DFT results

Calculations on a Zn atom (with a share of the trapped electrons; neighbours O at 1.92, 1.95 and 2.41 Å; nearest metal Ga at 2.57 Å; 1.67 Å from the defect) at an O vacancy (charge 0; the missing O was bonded to 1 In, 2 Ga and 1 Zn; nearest metals Zn at 1.7 Å, Ga at 1.8 Å, Ga at 1.9 Å, In at 2.5 Å and Zn at 3.7 Å) in low-density a-InGaZnO4 model with ρ = 5.24 g·cm⁻³ with DFT (r2SCAN) (remark: not checked against measurements; a learned potential made the glass; with the core hole its sign may differ) yield an initial-state Zn 1s binding-energy shift (relative to its element's mean in the defect-free film) of 0.77 eV and an initial-state Zn 1s binding-energy shift (relative to the same atom without the defect) of 0.50 eV.